Computed values

Formula & Symmetry & System & Functional & Nearest-neighbor distance averaged over all atoms [Å] & Slab thickness between the outermost nuclei [Å] & Shortest nearest-neighbor distance [Å] \\
\hline
orthorhombic CrB(001) & Cmcm, no. 63 & 4.3 Å film & PBEsol & 1.919 & 2.893 & 1.742 \\